First-principles data

[r²SCAN] Sr3CaIr2O9 (P-3m1, No. 164): enthalpy of formation = -2.2 eV/atom
[r²SCAN+rVV10] Bi6TaO12 (R-3, No. 148): volume = 15 Å³/atom